Simulation summary

[r2SCAN shifted to the HSE06 gap] CsO₈S₂Tl (R3̄): refractive index at 589 nm (E ⊥ c) = 1.70, c-axis refractive index at 589 nm = 1.73
[r2SCAN+rVV10 shifted to the HSE06 gap] C12H8N6O2S (C2/c): refractive index (589 nm, nearly ⊥ bc plane) = 1.79, refractive index nb at 589 nm = 1.87, 589 nm refractive index for polarization 5° off the c-axis = 2.12
[r2SCAN shifted to the HSE06 gap] Sr2Sn3O8 (P63mc): refractive index at 589 nm (E ⊥ c) = 1.86, c-axis refractive index at 589 nm = 1.79
[r2SCAN+rVV10 shifted to the HSE06 gap] Cs2SbH (Pnma): refractive index at 589 nm for light polarized along a = 2.37, refractive index nb at 589 nm = 2.49, c-axis refractive index at 589 nm = 2.33
[r2SCAN shifted to the HSE06 gap] K2ZnP2O7 (P42/mnm): refractive index at 589 nm (E ⊥ c) = 1.56, c-axis refractive index at 589 nm = 1.57
[r2SCAN+rVV10 shifted to the HSE06 gap] (NH4)2SO4 (Pnma): refractive index at 589 nm for light polarized along a = 1.55, refractive index nb at 589 nm = 1.54, c-axis refractive index at 589 nm = 1.55; vs experiment: refractive index = 1.533 (mascagnite)
[r2SCAN+rVV10 shifted to the HSE06 gap] CaCl₆K₂ (C2/m): n (λ = 589 nm, E at 3° to a) = 1.60, refractive index nb at 589 nm = 1.60, index of refraction at 589 nm almost perpendicular to the ab-plane = 2.20
[r2SCAN+rVV10 shifted to the HSE06 gap] Ba₂HoInS₅ (Cmc2₁): refractive index at 589 nm for light polarized along a = 2.46, refractive index nb at 589 nm = 2.41, c-axis refractive index at 589 nm = 2.44
[r2SCAN+U shifted to the HSE06 gap] zinc manganese oxide (ZnMn₂O₄) (I4₁/a): refractive index at 589 nm (E ⊥ c) = 2.24, c-axis refractive index at 589 nm = 2.49; vs experiment: ZnMn2O4 (hetaerolite, I41/amd): refractive index = 2.35 (at 589 nm, in the basal plane), refractive index = 2.14 (at 589 nm, along c)
[r2SCAN shifted to the HSE06 gap] Na3AsSO3·7H2O (P21): 589 nm refractive index for polarization 35° off the c-axis = 1.55, n (λ = 589 nm, E at 33° to a) = 1.57, refractive index nb at 589 nm = 1.62
[r2SCAN shifted to the HSE06 gap + spin-orbit coupling] BiRb₂ScTe₄ (P2/m): index of refraction at 589 nm almost perpendicular to the ab-plane = 3.19, refractive index nb at 589 nm = 3.83, n (λ = 589 nm, E at 5° to a) = 4.72
[r2SCAN+rVV10 shifted to the HSE06 gap] Cs3YPu2Se6 (C2/m): index of refraction at 589 nm almost perpendicular to the ab-plane = 2.20, n (λ = 589 nm, E at 3° to a) = 2.37, refractive index nb at 589 nm = 2.40